Q: What does LDA give for TaW [Cmmm]?
A: The volume is 16 Å³/atom.

Task: estimate the PBEsol result for RuCuNb2 [P4/mmm].
Answer: volume 15 Å³/atom

Q: What does PBE give for GeSiCSn [R3m] (under +1.5% shear between [1-100] and [11-20])?
A: The density of states within about 0.2 eV of the Fermi level is 0.032 states/eV per atom, the energy relative to the unstrained cell is 0.910 meV/atom and the shear stress is 1.015 GPa.

Q: What does MACE-MPA-0 (machine-learned potential) give for NaLiS2 [P-6m2]?
A: The highest zone-centre vibration of the computed cell is 459.8 cm⁻¹ and the energy relative to the P3m1 order with 50% unlike pairs is -0.153 meV/atom.

Task: estimate the GW (G0W0@PBEsol) result for YScTa2O8 [P2].
Answer: calculated smallest direct gap 6.084 eV

Q: What does PET-OMat-S (machine-learned potential) give for tetragonal ZrH2?
A: The shear modulus (Hill average) is 23.92 GPa, the Young's modulus (Hill average) is 67.65 GPa, the elastic constant C11 is 217.8 GPa, the elastic constant C12 is 102.8 GPa, the elastic constant C13 is 109.3 GPa and the elastic constant C33 is 138.1 GPa.

Task: estimate the GFN1-xTB (tight binding) result for Pb3Se2Te [P-3m1] (+1.5% isotropic strain within the (0001) plane).
Answer: lowest optical phonon at the zone centre (negative if imaginary) -65.56 cm⁻¹

Q: What does PBEsol+D3 give for Ga4N3As [Pmm2]?
A: The density of states within about 0.2 eV of the Fermi level is 0.087 states/eV per atom.